Computed values

Task: estimate the HSE06 result for the (001) surface of SrCuO4 in P-1 (12.2 Å film) (remark: doubtful).
Answer: WF 5.35 eV

Q: What does SOGGA give for the (110) surface of YScCu in I4mm (7.0 Å film)?
A: The WF is 3.06 eV.

Task: estimate the GGA-PBEsol result for the Zn₅Ir₆Ge(010) surface in No. 65 (film 12.7 angstroms in thickness).
Answer: WF 5.07 eV

Task: estimate the r²SCAN result for the RhZr₂Mg(110) surface in No. 99 (film 9.1 angstroms in thickness).
Answer: WF 3.89 eV

Task: estimate the r2SCAN-L result for the (101) surface of TaV2W3 in P4/mmm (11.8 Å film).
Answer: WF 3.92 eV

Task: estimate the GGA-PBEsol result for the (001) surface of CeO in Fm-3m (9.8 Å film).
Answer: WF 2.26 eV

Q: What does GGA-PBEsol give for the InFe₂Ti(110) surface in No. 123 (film 6.4 angstroms in thickness) (remark: doubtful)?
A: The WF is 4.58 eV.

Task: estimate the EV93 result for the RuBaPF(101) surface in No. 129 (film 11.2 angstroms in thickness).
Answer: WF 3.10 eV

Q: What does vdW-DF-cx give for the Ni₂CoWSi₅(112̄0) surface in No. 156 (film 7.5 angstroms in thickness)?
A: The WF is 4.68 eV.

Q: What does HSE06 give for the Pt₆Y₂Si(0001) surface in No. 166 (film 5.8 angstroms in thickness)?
A: The WF is 4.70 eV.

Q: What does MS1 give for the Au₃Pd₄Ta₂(100) surface in No. 12 (film 8.4 angstroms in thickness)?
A: The WF is 4.02 eV.

Q: What does r2SCAN+SOC give for the ZrScN₂(110) surface in No. 123 (film 9.0 angstroms in thickness) (remark: doubtful)?
A: The WF is 1.99 eV.